DFT results

trigonal Au2GeSTe2 (P3m1) by PET-OMat-S (machine-learned potential) -> heat of formation -0.02 eV per atom